Computed values

Ge$_{3}$Si (#115) by PBE => calculated minimum direct energy gap 0.404 eV
β-Sn, -2.4% biaxial (001) strain at constant perpendicular cell length by PBEsol => average nearest-neighbor distance 2.952 Å, shortest Sn nearest-neighbour distance 2.952 Å, distance from tin to the furthest atom in its first coordination sphere 3.162 Å
zirconium niobium molybdenum carbide ZrNbMoC2 (R3m) by r2SCAN => C$_{33}$ 428.7 GPa, C$_{44}$ 99.75 GPa, ħω_p (directional average) 3.940 eV, intraband plasma frequency ω$_{p}$ (E ∥ ab) 3.979 eV, bare c-axis plasma frequency ω$_{p}$,c 3.860 eV, ρ × λ (directional average) 17.98 10⁻¹⁶ Ω m²
cubic BAs by PBEsol => conduction-band effective mass 0.29 m_0